First-principles data

| compound | system | functional | remark | result |
|---|---|---|---|---|
| chlorine substituting for oxygen in amorphous indium gallium zinc oxide (In:Ga:Zn = 3:1:1) | original O-site coordination: 1 Ga + 2 In at 1.83, 2.07 and 2.20 Å, respectively | HSE06 (relaxed in HSE06) | a learned potential made the glass; not checked against measurements; one site in one model; includes a lasting rearrangement of the glass | O-vacancy filling reaction energy vs. ½Cl₂ (q_empty = 0, q_filled = +1, EF at CBM, favorable below zero) -2.09 eV; O-vacancy filling reaction energy vs. ½Cl₂ (q_empty = +2, q_filled = +1, EF at CBM, favorable below zero) -2.27 eV |
| F on O's site in amorphous Ga-Zn oxide (Ga:Zn = 1:5) | mean over sites | HISS | a learned potential made the glass; not checked against measurements | O-vacancy filling reaction energy vs. ½F₂ (q_empty = +2, q_filled = +1, EF at CBM, favorable below zero) -5.63 eV |
| O-site N in amorphous In-Zn mixed oxide ([In]:[Zn] = 1:1) | site average | DD-PBE0 | a learned potential made the glass; not checked against measurements, and a related check on crystals missed; the sites that gave a value needn't be typical | O-vacancy filling reaction energy vs. ½N₂ (q_empty = 0, q_filled = -1, EF at CBM, favorable below zero) 0.76 eV |
| O-site Cl in amorphous In-Zn mixed oxide ([In]:[Zn] = 1:5) | site average | HSE06 hybrid DFT | a learned potential made the glass; not checked against measurements; the sites that gave a value needn't be typical | O-vacancy filling reaction energy vs. ½Cl₂ (q_empty = 0, q_filled = +1, EF at CBM, favorable below zero) -2.26 eV; O-vacancy filling reaction energy vs. ½Cl₂ (q_empty = +2, q_filled = +1, EF at CBM, favorable below zero) -2.04 eV |
| Cl_O defect in amorphous InGaZnO₄ with a low mass density of 4.75 g cm⁻³ | original O-site coordination: 1 Zn + 2 In at 2.06, 2.07 and 2.09 Å, respectively | DD-PBE0 | a learned potential made the glass; not checked against measurements; one site in one model; includes a lasting rearrangement of the glass | O-vacancy filling reaction energy vs. ½Cl₂ (q_empty = 0, q_filled = +1, EF at CBM, favorable below zero) -0.79 eV |
| O-site N in amorphous Ga-Zn mixed oxide ([Ga]:[Zn] = 2:1) | O site originally coordinated by two Ga at 1.82 and 1.95 Å and one Zn at 1.98 Å | DD-PBE0 | a learned potential made the glass; not checked against measurements, and a related check on crystals missed; one site in one model | O-vacancy filling reaction energy vs. ½N₂ (q_empty = 0, q_filled = -1, EF at CBM, favorable below zero) -0.87 eV; O-vacancy filling reaction energy vs. ½N₂ (q_empty = +2, q_filled = -1, EF at CBM, favorable below zero) -2.74 eV |
| O-site F in amorphous Ga-Zn mixed oxide ([Ga]:[Zn] = 5:1) | O site originally coordinated by two Ga at 1.81 and 1.92 Å and one Zn at 2.02 Å | HSE06 (relaxed in HSE06) | a learned potential made the glass; not checked against measurements; one site in one model | O-vacancy filling reaction energy vs. ½F₂ (q_empty = 0, q_filled = +1, EF at CBM, favorable below zero) -3.68 eV; O-vacancy filling reaction energy vs. ½F₂ (q_empty = +2, q_filled = +1, EF at CBM, favorable below zero) -5.12 eV |